When Si–O bond cleavage in Si(OSiH3)2F-OSiH3 (a cluster model of SiO2) by F⁻ in aqueous solution (associative pathway, 3 additional explicit waters, etchant concentration 1 mol/L) is calculated with PBE0-D3(BJ)/SMD//B3LYP-D4 (remark: this method missed its lab check; the change with temperature is unreliable), the log10 of the reaction rate per bond in 1/s from the Eyring equation at 80 °C with 1 M etchant is -1.5.

When Si-site C at the symmetric tilt grain boundary with (112) boundary plane and [1-10] tilt axis in C11b WSi2 (Γ = 1/0.82 atoms/nm²) is calculated with DFT-PBEsol (remark: not checked against measurements), the change in ideal work of separation per segregant atom, Rice-Wang thermodynamic model, segregant at its most favourable site on either fracture surface (negative if embrittling) is 0.84 eV.

We ran r2SCAN+rVV10 on polar orthorhombic (Pca21) Hf0.5Zr0.5O2 with Sc on 6.25% of the cation sites and F on 3.12% of the anion sites (stress-free, one quasi-random Hf15Zr15Sc2O62F2 cell) and found that its Sc effective coordination number is 6.9, its mean bond length around Sc is 2.148 Å, its Hf effective coordination number is 6.8, its mean bond length around Hf is 2.131 Å, its Zr effective coordination number is 6.7 and its mean bond length around Zr is 2.144 Å.

When adsorbed CH3 on the silicon-terminated (210) surface of HfSi (indexed with b < c < a) is calculated with detailed balance with unit sticking on optB88-vdW//rev-vdW-DF2 (remark: the same calculation in rev-vdW-DF2 missed its lab check on binding energies), the log10 of the rate constant for desorption in s⁻¹ at 200 °C is -2.2, the log10 of the rate constant for desorption in s⁻¹ at 300 °C is 1.1 and the log10 of the rate constant for desorption in s⁻¹ at 400 °C is 3.4.

We ran r2SCAN-D4//ωB97X-D3(BJ) on the product complex of the gas-phase silylation InF3 + Si2H6 → In(SiH3)F2 + SiH3F (singlet) (remark: not checked against measurements) and found that its 298 K enthalpy referenced to the isolated reactants is -191.5 kJ mol⁻¹.

When the gas-phase dissociative ionization e⁻ + nacnac → CH3NC(CH3)CHC(CH3)NCH2⁺ + H + 2 e⁻ (parent molecule: the neutral radical of the N,N'-dimethyl-2,4-pentanediiminato ligand) is calculated with r2SCAN-D4//ωB97X-D3(BJ) (remark: not checked against measurements), the Eth (thermochemical, 0 K) is 9.41 eV.

We ran r2SCAN+rVV10 on one Ar atom in amorphous hydrogenated silicon nitride (SiN:H) with 20 atomic percent hydrogen (simulation cell Si44N62H26) (remark: not checked against measurements; the glass is a bond-switching model) and found that its gas permeation barrier, taken as the maximum insertion energy along the easiest path through the glass with respect to the free gas (median of 5 supercells) is 3.18 eV, its ZPE-corrected Ea for permeation (energy maximum on the lowest-barrier route through the amorphous solid, relative to the free gaseous permeant, median of 5 cells) is 3.22 eV, its energy barrier for diffusion along the easiest path through the glass (highest point minus lowest-energy site, median of 5 supercells) is 2.76 eV and its E_top − E_site for diffusion, ZPE included (highest point of the easiest path through the glass above the lowest-energy site, 5-cell median) is 2.77 eV.

When the gas-phase dissociative ionization e⁻ + YCl2I → YClI + Cl⁺ + 2 e⁻ is calculated with PBE0-D3(BJ)//ωB97X-D3(BJ) (remark: not checked against measurements), the Eth (thermochemical, 0 K) is 18.23 eV.